Computed values

When Ti2CuH2 (space group I4/mmm) is calculated with DFT (r2SCAN), the Ti 3d orbital occupancy per atom is 3.0, the occupied Ti 3d band center relative to the Fermi level is -2.28 eV, the Cu 3d orbital occupancy per atom is 9.6, the occupied Cu 3d band center relative to the Fermi level is -3.45 eV, the H 1s orbital occupancy per atom is 1.2 and the occupied H 1s band center relative to the Fermi level is -6.57 eV. When Sr2Al(CO3)F5 (space group P21/c) is calculated with DFT (r2SCAN), the F 2p orbital occupancy per atom is 5.7 and the normalized first moment of the occupied F 2p projected density of states about the VBM is -3.54 eV. We ran DFT (r2SCAN) on TlYS₂O₈ (space group P-3m1) and found that its S 3p orbital occupancy per atom is 1.2, its normalized first moment of the occupied S 3p projected density of states about the VBM is -5.94 eV, its O 2p orbital occupancy per atom is 4.9 and its normalized first moment of the occupied O 2p projected density of states about the VBM is -2.59 eV. When Nb₆SnCs₂Cl₁₈ (space group R-3) is calculated with r²SCAN+rVV10, the Cs 5p orbital occupancy per atom is 6.0, the normalized first moment of the occupied Cs 5p projected density of states about the VBM is -8.34 eV, the Sn 5s orbital occupancy per atom is 1.9, the normalized first moment of the occupied Sn 5s projected density of states about the VBM is -5.35 eV, the Sn 5p orbital occupancy per atom is 1.3 and the Nb 4d orbital occupancy per atom is 3.8. When AlMn₃Zr₂ (space group P6₃/mmc) is calculated with DFT (r2SCAN), the Zr 4d orbital occupancy per atom is 3.2, the occupied Zr 4d band center relative to the Fermi level is -1.58 eV, the Mn 3d orbital occupancy per atom is 5.6, the occupied Mn 3d band center relative to the Fermi level is -2.82 eV, the Al 3p orbital occupancy per atom is 2.7 and the occupied Al 3p band center relative to the Fermi level is -2.64 eV. We ran DFT (r2SCAN) on Rh₂Ni₂ZrHf₂As₄ (space group Pm) and found that its Rh 4d orbital occupancy per atom is 8.3, its occupied Rh 4d band center relative to the Fermi level is -2.78 eV, its As 4s orbital occupancy per atom is 1.5, its occupied As 4s band center relative to the Fermi level is -12.08 eV, its As 4p orbital occupancy per atom is 3.7 and its occupied As 4p band center relative to the Fermi level is -4.28 eV. When BiGa₂As (space group I-42d) is calculated with r²SCAN+rVV10, the Ga 4s orbital occupancy per atom is 1.1, the occupied Ga 4s band center relative to the Fermi level is -6.88 eV, the Ga 4p orbital occupancy per atom is 1.9, the Bi 6s orbital occupancy per atom is 1.5, the occupied Bi 6s band center relative to the Fermi level is -11.08 eV and the Bi 6p orbital occupancy per atom is 3.3. We ran r²SCAN+U on CrIn₂F₆ (space group P-1) and found that its F 2p orbital occupancy per atom is 5.6 and its normalized first moment of the occupied F 2p projected density of states about the VBM is -6.05 eV. When Fe₂LaSi (space group R-3m) is calculated with DFT (r2SCAN), the La 5d orbital occupancy per atom is 2.2, the occupied La 5d band center relative to the Fermi level is -2.00 eV, the La 4f orbital occupancy per atom is 0.2, the occupied La 4f band center relative to the Fermi level is -1.44 eV, the Fe 3d orbital occupancy per atom is 6.9 and the occupied Fe 3d band center relative to the Fermi level is -2.13 eV. We ran r²SCAN+U on Co₂S₃O₁₂ (space group R-3c) and found that its Co 3d orbital occupancy per atom is 6.7, its normalized first moment of the occupied Co 3d projected density of states about the VBM is -4.94 eV, its S 3p orbital occupancy per atom is 1.2, its normalized first moment of the occupied S 3p projected density of states about the VBM is -6.38 eV, its O 2p orbital occupancy per atom is 4.9 and its normalized first moment of the occupied O 2p projected density of states about the VBM is -3.18 eV. When AlZr₆Te₂ (space group P-62m) is calculated with DFT (r2SCAN), the Te 5p orbital occupancy per atom is 4.2 and the occupied Te 5p band center relative to the Fermi level is -5.32 eV. We ran DFT (r2SCAN) on Ba4Zn3In (space group I4/mmm) and found that its In 5p orbital occupancy per atom is 3.2 and its occupied In 5p band center relative to the Fermi level is -0.87 eV. We ran DFT (r2SCAN) on CoNi6Al (space group P4/mmm) and found that its Co 3d orbital occupancy per atom is 7.7, its occupied Co 3d band center relative to the Fermi level is -3.02 eV, its Ni 3d orbital occupancy per atom is 8.8, its occupied Ni 3d band center relative to the Fermi level is -2.31 eV, its Al 3p orbital occupancy per atom is 2.5 and its occupied Al 3p band center relative to the Fermi level is -4.43 eV. We ran DFT (r2SCAN) on Ga₄InMg (space group F-43m) and found that its Ga 4p orbital occupancy per atom is 2.1 and its occupied Ga 4p band center relative to the Fermi level is -4.21 eV. When BaNi2Sn2 (space group P4/nmm) is calculated with DFT (r2SCAN), the Sn 5p orbital occupancy per atom is 3.2 and the occupied Sn 5p band center relative to the Fermi level is -2.57 eV. We ran DFT (r2SCAN) on Bi₂PtLi (space group P-3m1) and found that its Pt 5d orbital occupancy per atom is 9.1, its occupied Pt 5d band center relative to the Fermi level is -3.58 eV, its Bi 6s orbital occupancy per atom is 1.8, its occupied Bi 6s band center relative to the Fermi level is -11.15 eV, its Bi 6p orbital occupancy per atom is 3.4 and its occupied Bi 6p band center relative to the Fermi level is -2.98 eV. We ran r²SCAN+rVV10 on Sn₃Te₃Se (space group P2₁/m) and found that its Sn 5s orbital occupancy per atom is 1.7, its occupied Sn 5s band center relative to the Fermi level is -6.52 eV, its Sn 5p orbital occupancy per atom is 2.0, its Te 5s orbital occupancy per atom is 1.8, its occupied Te 5s band center relative to the Fermi level is -11.10 eV and its Te 5p orbital occupancy per atom is 4.3. We ran DFT (r2SCAN) on CaSiP₂ (space group I-42d) and found that its Si 3p orbital occupancy per atom is 2.5, its P 3p orbital occupancy per atom is 4.2 and its normalized first moment of the occupied P 3p projected density of states about the VBM is -2.80 eV. We ran DFT (r2SCAN) on Pd₆GeBi (space group P4/mmm) and found that its Bi 6s orbital occupancy per atom is 1.7, its occupied Bi 6s band center relative to the Fermi level is -11.50 eV, its Bi 6p orbital occupancy per atom is 2.9 and its occupied Bi 6p band center relative to the Fermi level is -4.81 eV. We ran r²SCAN+rVV10 on Np2O5Cl4 (space group P-1) and found that its Cl 3p orbital occupancy per atom is 5.2 and its normalized first moment of the occupied Cl 3p projected density of states about the VBM is -1.33 eV. We ran DFT (r2SCAN) on BeAg₂GeO₄ (space group I-4) and found that its O 2p orbital occupancy per atom is 5.0 and its normalized first moment of the occupied O 2p projected density of states about the VBM is -3.44 eV. When C14H8N2S2 (space group P21/c) is calculated with r²SCAN+rVV10, the S 3p orbital occupancy per atom is 3.8 and the normalized first moment of the occupied S 3p projected density of states about the VBM is -3.58 eV. When SnFe₄Sc (space group F-43m) is calculated with DFT (r2SCAN), the Sc 3d orbital occupancy per atom is 2.0, the occupied Sc 3d band center relative to the Fermi level is -2.03 eV, the Fe 3d orbital occupancy per atom is 6.8, the occupied Fe 3d band center relative to the Fermi level is -2.49 eV, the Sn 5s orbital occupancy per atom is 1.4 and the occupied Sn 5s band center relative to the Fermi level is -8.34 eV. We ran r²SCAN+U on WCoLaNaO₆ (space group P2₁) and found that its La 5d orbital occupancy per atom is 1.1, its normalized first moment of the occupied La 5d projected density of states about the VBM is -3.32 eV, its La 4f orbital occupancy per atom is 0.2, its normalized first moment of the occupied La 4f projected density of states about the VBM is -2.27 eV, its Co 3d orbital occupancy per atom is 7.1 and its normalized first moment of the occupied Co 3d projected density of states about the VBM is -2.51 eV. We ran DFT (r2SCAN) on CaAu2Ge (space group Pnma) and found that its Au 5d orbital occupancy per atom is 9.7, its occupied Au 5d band center relative to the Fermi level is -4.73 eV, its Ge 4s orbital occupancy per atom is 1.7, its occupied Ge 4s band center relative to the Fermi level is -8.59 eV, its Ge 4p orbital occupancy per atom is 3.4 and its occupied Ge 4p band center relative to the Fermi level is -3.16 eV. When RhTbGe₂ (space group Immm) is calculated with DFT (r2SCAN), the Tb 5d orbital occupancy per atom is 2.1, the occupied Tb 5d band center relative to the Fermi level is -2.72 eV, the Rh 4d orbital occupancy per atom is 8.4, the occupied Rh 4d band center relative to the Fermi level is -2.92 eV, the Ge 4s orbital occupancy per atom is 1.4 and the occupied Ge 4s band center relative to the Fermi level is -8.86 eV. When Au₂Pt₄La₃ (space group C2/m) is calculated with DFT (r2SCAN), the La 5d orbital occupancy per atom is 2.0, the occupied La 5d band center relative to the Fermi level is -3.12 eV, the La 4f orbital occupancy per atom is 0.2, the occupied La 4f band center relative to the Fermi level is -2.40 eV, the Pt 5d orbital occupancy per atom is 9.0 and the occupied Pt 5d band center relative to the Fermi level is -2.97 eV. We ran DFT (r2SCAN) on In₃Ag₂Ba₂ (space group C2/m) and found that its In 5p orbital occupancy per atom is 2.6 and its occupied In 5p band center relative to the Fermi level is -2.25 eV. When ordered PdSn₀.₅Ge₀.₅ (space group Pmc2₁) is calculated with DFT (r2SCAN), the Pd 4d orbital occupancy per atom is 9.3, the occupied Pd 4d band center relative to the Fermi level is -3.80 eV, the Sn 5s orbital occupancy per atom is 1.4, the occupied Sn 5s band center relative to the Fermi level is -7.77 eV, the Sn 5p orbital occupancy per atom is 2.5 and the occupied Sn 5p band center relative to the Fermi level is -3.69 eV. We ran DFT (r2SCAN) on Al₃Ga₂Hf₂ (space group C2/m) and found that its Hf 5d orbital occupancy per atom is 3.3, its occupied Hf 5d band center relative to the Fermi level is -2.35 eV, its Ga 4s orbital occupancy per atom is 1.0, its occupied Ga 4s band center relative to the Fermi level is -7.43 eV, its Ga 4p orbital occupancy per atom is 2.4 and its occupied Ga 4p band center relative to the Fermi level is -3.63 eV. We ran DFT (r2SCAN) on Pt₆Ni₃La₂Ca (space group R-3m) and found that its La 5d orbital occupancy per atom is 2.3, its occupied La 5d band center relative to the Fermi level is -3.24 eV, its La 4f orbital occupancy per atom is 0.2, its occupied La 4f band center relative to the Fermi level is -2.41 eV, its Ni 3d orbital occupancy per atom is 8.9 and its occupied Ni 3d band center relative to the Fermi level is -1.55 eV. We ran r²SCAN+U on VLiSi₂O₆ (space group C2/c) and found that its V 3d orbital occupancy per atom is 3.1, its normalized first moment of the occupied V 3d projected density of states about the VBM is -2.14 eV, its Si 3p orbital occupancy per atom is 0.9, its normalized first moment of the occupied Si 3p projected density of states about the VBM is -6.25 eV, its O 2p orbital occupancy per atom is 5.2 and its normalized first moment of the occupied O 2p projected density of states about the VBM is -4.45 eV.